Simulation summary

r²SCAN on r²SCAN+rVV10 geometries run on (101) face of alpha-cristobalite SiO2 carrying 4.9 hydroxyls per square nanometre as single silanols, C atom (in C12H14O3Y; bonded to H, 2 C and Y; one of 6 alike) of the adsorbed product of the step O-Y(MeCp)2* + O3 → O-Y(MeCp)(MeCpO3)* (earlier: Y(MeCp)3 binds at O-H and loses MeCp as MeCpH), surface concentration Γ = 0.61 nm⁻² (remark: the product may have lower forms) finished: ground-state q_Bader(C) = -0.23 e, Q_Bader of C (final state, incl. core-hole charge) = -1.29 e, gain in QTAIM electron population of the adsorbate due to the core hole (exaggerates the charge transfer) = 0.08, initial-state C 1s CLS range over like atoms (max − min) = 0.29 eV
r²SCAN on r²SCAN+rVV10 geometries run on clean TiN(100) slab, C atom (bonded to H and 2 C, and to Ti of the surface) of intact adsorbed MgCp2, surface concentration Γ = 0.86 nm⁻² (remark: partly dissociated, with a bond stretched by over 18%) finished: ground-state q_Bader(C) = -0.23 e, Q_Bader of C (final state, incl. core-hole charge) = -1.30 e, gain in QTAIM electron population of the adsorbate due to the core hole (exaggerates the charge transfer) = 0.52
r²SCAN on r²SCAN+rVV10 geometries run on Ir(111)-(2×2) with 0.25 ML of O in fcc sites, C atom (bonded to 3 H, and to Ir of the surface) of intact adsorbed CH3, surface concentration Γ = 0.98 nm⁻² finished: ground-state q_Bader(C) = -0.16 e, Q_Bader of C (final state, incl. core-hole charge) = -1.11 e, gain in QTAIM electron population of the adsorbate due to the core hole (exaggerates the charge transfer) = 0.67
r²SCAN on r²SCAN+rVV10 geometries run on H-terminated Si0.5Ge0.5(100)-(2×1) (one H per dimer atom), C atom (in C4H13N2Si; bonded to 3 H and N; one of 4 alike) of the adsorbed product of the step Si-H* + SiH(NMe2)3 → Si-SiH(NMe2)2* + HNMe2, surface concentration Γ = 0.82 nm⁻² (remark: one random arrangement of the alloy; the product may have lower forms) finished: ground-state q_Bader(C) = 0.41 e, Q_Bader of C (final state, incl. core-hole charge) = -0.72 e, gain in QTAIM electron population of the adsorbate due to the core hole (exaggerates the charge transfer) = 0.42
r²SCAN on r²SCAN+rVV10 geometries run on bare Cu(100), C atom (bonded to 2 H, C and S) of intact adsorbed EtSH, coverage 0.99 per nm² finished: ground-state q_Bader(C) = -0.06 e, Q_Bader of C (final state, incl. core-hole charge) = -1.05 e, gain in QTAIM electron population of the adsorbate due to the core hole (exaggerates the charge transfer) = 0.68
r²SCAN on r²SCAN+rVV10 geometries run on hydroxylated monoclinic ZrO2(-111), with 4.5 bridging OH per nm², C atom (bonded to 3 H and C) of intact adsorbed BuNH2, coverage 0.75 per nm² (remark: a bond of the surface opens) finished: ground-state q_Bader(C) = 0.07 e, Q_Bader of C (final state, incl. core-hole charge) = -1.10 e, gain in QTAIM electron population of the adsorbate due to the core hole (exaggerates the charge transfer) = 0.07
r²SCAN on r²SCAN+rVV10 geometries run on adsorbate-free W(110), C atom (in C5H5Co; bonded to H, 2 C and Co; one of 5 alike) of the adsorbed product of the step CoCp2 → Co(C5H5)* + C5H5*, surface concentration Γ = 0.88 nm⁻² (remark: the product may have lower forms) finished: ground-state q_Bader(C) = -0.16 e, Q_Bader of C (final state, incl. core-hole charge) = -1.25 e, gain in QTAIM electron population of the adsorbate due to the core hole (exaggerates the charge transfer) = 0.78, initial-state C 1s CLS range over like atoms (max − min) = 0.10 eV
r2SCAN run on IrO2 (P42/mnm, tetragonal), C_i diffusion, at rest C takes a site of O and pushes that atom out, at the highest saddle for diffusion along [001], C next to 2 O finished: net Bader charge of carbon = 1.44 e, C Bader volume = 4.1 Å^3
r²SCAN on r²SCAN+rVV10 geometries run on bare (110)-oriented surface of rutile-structured SnO2, C atom (in C5HF6O2; bonded to O and 2 C; one of 2 alike) of reacted hexafluoroacetylacetone (enol) (split into C5HF6O2 (on Sn) and H (on O)), surface concentration Γ = 0.78 nm⁻² (remark: other products may be lower) finished: ground-state q_Bader(C) = 0.77 e, initial-state C 1s CLS range over like atoms (max − min) = 0.06 eV
r²SCAN on r²SCAN+rVV10 geometries run on hydroxylated anatase TiO2(001), with 4.7 terminal OH per nm², C atom (in C4H13N2Si; bonded to 3 H and N; 4.1 Å above the adsorbate-free surface's top heavy atom; one of 3 alike) of the adsorbed product of the step O-H* + SiH(NMe2)3 → O-SiH(NMe2)2* + HNMe2, coverage 0.78 per nm² (remark: the real surface's full reconstruction is left out; the product may have lower forms) finished: ground-state q_Bader(C) = 0.35 e, Q_Bader of C (final state, incl. core-hole charge) = -0.74 e, gain in QTAIM electron population of the adsorbate due to the core hole (exaggerates the charge transfer) = 0.10, initial-state C 1s CLS range over like atoms (max − min) = 0.26 eV
r²SCAN on r²SCAN+rVV10 geometries run on a-Al2O3 functionalized with OH at 7.2 groups/nm², C atom (bonded to 3 H and C; one of 9 alike) of intact adsorbed Ta(NtBu)(NEt2)3, surface concentration Γ = 0.45 nm⁻² (remark: one small patch, and a learned potential made the glass; the surface is metastable, as it has a lower form; at best metastable, as a reacted form is lower) finished: ground-state q_Bader(C) = 0.06 e, Q_Bader of C (final state, incl. core-hole charge) = -1.08 e, gain in QTAIM electron population of the adsorbate due to the core hole (exaggerates the charge transfer) = 0.07, initial-state C 1s CLS range over like atoms (max − min) = 0.48 eV
r²SCAN on r²SCAN+rVV10 geometries run on bare β-Si3N4(0001), C atom (in C3H7O; bonded to 3 H and C; C-C 1.51 Å) of reacted iPrOH (split into C3H7O (on Si) and H (on N)), coverage 0.67 per nm² (remark: the surface is metastable, as it has a lower form; other products may be lower) finished: ground-state q_Bader(C) = 0.02 e, Q_Bader of C (final state, incl. core-hole charge) = -1.10 e, gain in QTAIM electron population of the adsorbate due to the core hole (exaggerates the charge transfer) = 0.09
r²SCAN on r²SCAN+rVV10 geometries run on beta-Ga2O3 (010) (clean surface), C atom (bonded to O and Mo, and to O of the surface) of intact adsorbed Mo(CO)6, surface concentration Γ = 0.73 nm⁻² (remark: the surface is metastable, as it has a lower form) finished: ground-state q_Bader(C) = 1.23 e
r²SCAN on r²SCAN+rVV10 geometries run on bare Al(111), C atom (in C4O4W; bonded to O and W; one of 4 alike) of the adsorbed product of the step W(CO)5* → W(CO)4* + CO* (earlier: W(CO)6 dissociates at its bond to CO), coverage 0.91 per nm² (remark: the product may have lower forms) finished: ground-state q_Bader(C) = 0.80 e, Q_Bader of C (final state, incl. core-hole charge) = 0.14 e, gain in QTAIM electron population of the adsorbate due to the core hole (exaggerates the charge transfer) = 1.00, initial-state C 1s CLS range over like atoms (max − min) = 0.23 eV
r²SCAN on r²SCAN+rVV10 geometries run on hydroxylated monoclinic HfO2(-111), with 2.3 terminal OH and 2.3 bridging OH per nm², C atom (in C8H10O2Ru; bonded to 3 C and Ru; one of 2 alike) of the adsorbed product of the step Ru(dmbd)(CO)3 → Ru(dmbd)(CO)2* + CO (dmbd = 2,3-dimethylbutadiene), coverage 0.76 per nm² (remark: the product may have lower forms) finished: ground-state q_Bader(C) = -0.10 e, Q_Bader of C (final state, incl. core-hole charge) = -1.19 e, gain in QTAIM electron population of the adsorbate due to the core hole (exaggerates the charge transfer) = 0.12
r²SCAN on r²SCAN+rVV10 geometries run on adsorbate-free Mo(110), C atom (bonded to H, 2 C and Ru, and to Mo of the surface) of intact adsorbed (2,4-dimethylpentadienyl)(ethylcyclopentadienyl)ruthenium, surface concentration Γ = 0.89 nm⁻² (remark: partly dissociated, with a bond stretched by over 18%) finished: ground-state q_Bader(C) = -0.30 e, Q_Bader of C (final state, incl. core-hole charge) = -1.25 e, gain in QTAIM electron population of the adsorbate due to the core hole (exaggerates the charge transfer) = 0.75
r2SCAN run on 4H-SiC, (C_Si–C_Si) defect complex, 4H polytype, charge +2, on the Si site with 4 C at 1.88 to 1.89 Å, atom: C with 4 C at 1.49 to 1.85 Å, part of the defect finished: C Bader charge q (ground state) = 0.06 e
r²SCAN on r²SCAN+rVV10 geometries run on bare AlN(10-10), C atom (bonded to 3 H and N; one of 6 alike) of adsorbed HfCp(NMe2)3 (with a ligand detached from its metal), coverage 0.59 per nm² (remark: partly dissociated, with a bond stretched by over 18%; at best metastable, as a reacted form is lower) finished: ground-state q_Bader(C) = 0.37 e, Q_Bader of C (final state, incl. core-hole charge) = -0.73 e, gain in QTAIM electron population of the adsorbate due to the core hole (exaggerates the charge transfer) = 0.21, initial-state C 1s CLS range over like atoms (max − min) = 0.85 eV
r²SCAN on r²SCAN+rVV10 geometries run on Si(110), with one H on each top Si atom, C atom (in C5H3F6O2; bonded to H, O and 2 C) of reacted hexafluoroacetylacetone (enol) (turned into C5H3F6O2 (with H from the slab, on Si)), coverage 0.80 per nm² (remark: other products may be lower) finished: ground-state q_Bader(C) = 0.56 e, Q_Bader of C (final state, incl. core-hole charge) = -0.53 e, gain in QTAIM electron population of the adsorbate due to the core hole (exaggerates the charge transfer) = 0.16
r²SCAN on r²SCAN+rVV10 geometries run on uncovered, distorted (100) face of TaN in its cubic phase, C atom (in C3H9Si; bonded to 3 H and Si; one of 3 alike) of reacted SiMe3(OMe) (split into C3H9Si (on N) and CH3O (on Ta)), surface concentration Γ = 0.65 nm⁻² (remark: the thin slab distorts; the surface is metastable, as it has a lower form; other products may be lower) finished: ground-state q_Bader(C) = -0.73 e, Q_Bader of C (final state, incl. core-hole charge) = -1.44 e, gain in QTAIM electron population of the adsorbate due to the core hole (exaggerates the charge transfer) = 0.42, initial-state C 1s CLS range over like atoms (max − min) = 0.23 eV
r²SCAN on r²SCAN+rVV10 geometries run on adsorbate-free Ru(0001), C atom (in CO; bonded to O, and to Ru of the surface) of the adsorbed product of the step W(CO)6 → W(CO)5* + CO*, surface concentration Γ = 0.99 nm⁻² (remark: the product may have lower forms) finished: ground-state q_Bader(C) = 0.91 e, Q_Bader of C (final state, incl. core-hole charge) = 0.22 e, gain in QTAIM electron population of the adsorbate due to the core hole (exaggerates the charge transfer) = 1.11
r²SCAN on r²SCAN+rVV10 geometries run on a-Ta2O5 functionalized with OH at 4.7 groups/nm², C atom (in C12H29N3Ta; bonded to 3 H and C; one of 7 alike) of the adsorbed product of the step O-H* + Ta(NtBu)(NEt2)3 → O-Ta(NtBu)(NEt2)2* + HNEt2, surface concentration Γ = 0.79 nm⁻² (remark: one small patch, and a learned potential made the glass; the surface is metastable, as it has a lower form; the product may have lower forms) finished: ground-state q_Bader(C) = 0.01 e, Q_Bader of C (final state, incl. core-hole charge) = -1.09 e, gain in QTAIM electron population of the adsorbate due to the core hole (exaggerates the charge transfer) = 0.07, initial-state C 1s CLS range over like atoms (max − min) = 0.48 eV
r²SCAN on r²SCAN+rVV10 geometries run on bare Co(0001), C atom (in C5H5Co; bonded to H, 2 C and Co; one of 5 alike) of the adsorbed product of the step Co(C5H5)(CO)* → Co(C5H5)* + CO* (earlier: CoCp(CO)2 dissociates at its bond to CO), coverage 1.19 per nm² (remark: the product may have lower forms) finished: ground-state q_Bader(C) = -0.15 e, Q_Bader of C (final state, incl. core-hole charge) = -1.26 e, gain in QTAIM electron population of the adsorbate due to the core hole (exaggerates the charge transfer) = 0.80
r²SCAN on r²SCAN+rVV10 geometries run on Y2O3(111) (bixbyite, clean surface), C atom (in C3H9Si; bonded to 3 H and Si, and to Y of the surface) of reacted SiMe3Cl (split into C3H9Si (on O and Y) and Cl (on Y)), surface concentration Γ = 0.52 nm⁻² (remark: other products may be lower) finished: ground-state q_Bader(C) = -0.78 e, Q_Bader of C (final state, incl. core-hole charge) = -1.40 e, gain in QTAIM electron population of the adsorbate due to the core hole (exaggerates the charge transfer) = 0.12
r²SCAN on r²SCAN+rVV10 geometries run on clean GaN(10-10) slab, C atom (in C6O5W; bonded to O and W; one of 4 alike) of reacted W(CO)6 (split into C6O5W (on Ga and N) and O (on Ga)), surface concentration Γ = 1.01 nm⁻² (remark: other products may be lower; less sure, as electrons probably drifted into a level that the hole pulls down) finished: Q_Bader of C (final state, incl. core-hole charge) = 0.33 e, gain in QTAIM electron population of the adsorbate due to the core hole (exaggerates the charge transfer) = 0.39
r²SCAN on r²SCAN+rVV10 geometries run on clean RuAl(110) slab, C atom (bonded to H and 2 C, and to Ru of the surface; one of 3 alike) of intact adsorbed Pt(MeCp)Me3, surface concentration Γ = 1.00 nm⁻² (remark: partly dissociated, with a bond stretched by over 18%; at best metastable, as a reacted form is lower) finished: ground-state q_Bader(C) = -0.22 e, Q_Bader of C (final state, incl. core-hole charge) = -1.20 e, gain in QTAIM electron population of the adsorbate due to the core hole (exaggerates the charge transfer) = 0.86, initial-state C 1s CLS range over like atoms (max − min) = 0.27 eV
r²SCAN on r²SCAN+rVV10 geometries run on bare Pt(111), C atom (in C3H9Si; bonded to 3 H and Si; one of 3 alike) of reacted SiHMe3 (split into C3H9Si (on Pt) and H (on Pt)), coverage 0.94 per nm² (remark: other products may be lower) finished: ground-state q_Bader(C) = -0.71 e, Q_Bader of C (final state, incl. core-hole charge) = -1.41 e, gain in QTAIM electron population of the adsorbate due to the core hole (exaggerates the charge transfer) = 0.38
r2SCAN run on TaB2 (P6/mmm, hexagonal), C_i diffusion, highest saddle point along the three-dimensional migration path, C with 3 B in its first coordination shell (remark: the real crystal is probably full of vacancies, unlike this ideal one) finished: net Bader charge of carbon = -2.02 e, C Bader volume = 8.9 Å^3
r²SCAN on r²SCAN+rVV10 geometries run on bare Ge(100), with buckled dimers (p(2×2)), C atom (in C2H6Al; bonded to 3 H and Al; one of 2 alike) of the adsorbed product of the step AlMe3 → AlMe2* + Me*, coverage 0.78 per nm² (remark: the product may have lower forms) finished: ground-state q_Bader(C) = -0.71 e, Q_Bader of C (final state, incl. core-hole charge) = -1.38 e, gain in QTAIM electron population of the adsorbate due to the core hole (exaggerates the charge transfer) = 0.20
r²SCAN on r²SCAN+rVV10 geometries run on a-InGaZnO4 functionalized with OH at 6.9 groups/nm², C atom (in a molecule with no bond to the surface; bonded to O and Co; one of 2 alike) of intact adsorbed CoCp(CO)2, surface concentration Γ = 0.86 nm⁻² (remark: one small patch, and a learned potential made the glass; the surface is metastable, as it has a lower form; less sure, as electrons probably drifted into a level that the hole pulls down) finished: Q_Bader of C (final state, incl. core-hole charge) = 0.39 e, gain in QTAIM electron population of the adsorbate due to the core hole (exaggerates the charge transfer) = 0.10
r²SCAN on r²SCAN+rVV10 geometries run on zinc-blende ZnS(110), with one H2S for each top Zn, a third of them split into SH and H, C atom (in C2H8N, which has no bond to the surface; bonded to 3 H and N; one of 2 alike) of reacted HNMe2 (turned into C2H8N (with H from the slab, with no bond to the surface)), coverage 0.82 per nm² (remark: the surface is metastable, as it has a lower form; other products may be lower) finished: ground-state q_Bader(C) = 0.24 e, Q_Bader of C (final state, incl. core-hole charge) = -0.81 e, gain in QTAIM electron population of the adsorbate due to the core hole (exaggerates the charge transfer) = 0.15, initial-state C 1s CLS range over like atoms (max − min) = 0.18 eV
r²SCAN on r²SCAN+rVV10 geometries run on clean Cu2O(111) slab, C atom (in C5HF6O2; bonded to H and 2 C) of reacted hexafluoroacetylacetone (enol) (split into C5HF6O2 (on Cu) and H (on O)), surface concentration Γ = 0.81 nm⁻² (remark: another termination may be more stable; the surface is metastable, as it has a lower form; includes a rearrangement of the slab; other products may be lower; less sure, as electrons probably drifted into a level that the hole pulls down) finished: Q_Bader of C (final state, incl. core-hole charge) = -1.23 e, gain in QTAIM electron population of the adsorbate due to the core hole (exaggerates the charge transfer) = 0.46